## CaNbN2 (R-3m, no. 166), compare: mixture
DFT (PBEsol) results
volume calculated with the PBEsol functional: 11.83 Å3/atom
E_f (PBEsol): -1.332 eV atom⁻¹

## Zr4B6S (P63/mmc, no. 194)
phonons alone in r2SCAN, at 300 K results
electron λ_mfp (300 K, r2SCAN): 31.1 nm

## GaAl3B4 (R-3m, no. 166)
DFT (r2SCAN) results
ΔHf: 0.0 eV atom⁻¹

## GdNi14O16 (P4/mmm, no. 123)
r2SCAN+U results
D_calc: 6.80 g cm⁻³
energy above the lowest-energy combination of other phases: 82 meV/atom

## Ni2Cr2Ge2O9(01-12) (P-3c1, no. 165)
r2SCAN+U results
γ_surf: 1.5 J m⁻²

## V2Mo2O11 (P1)
r2SCAN+U results
D_calc: 3.89 g cm⁻³
energy above the lowest-energy combination of other phases: 43 meV/atom

## Ba7Bi8O24(11-23) (R32, no. 155)
r2SCAN+rVV10 results
γ_surf: 0.9 J m⁻²

## CuGa2 (Fm-3m, no. 225)
DFT (r2SCAN) results
hyperbolic bandwidth: 0.00 eV
chroma √(a*² + b*²): 15
CIE L*: 84
a* (CIE 1976 L*a*b*): -7
b* component in CIE L*a*b* color space: -13
lowest of the three principal plasma energies: 9.13 eV